DFT results

Calculations on a S_Cl center in Na₂HCl (C2/m) (biaxial ε∥ = +0.5% in (101̄0) ({211} in cubic indices), 1/9 substitution) with PBE+D3(BJ) yield a net spin magnetic moment per cell of 1 Bohr magnetons and a highest spin moment of any atom of 0.875 Bohr magnetons.

With PBEsol, we obtain for a freestanding sheet of TaSe₂ an a-axis length of 3.421 Å and a thickness between the outermost atoms of 3.341 Å.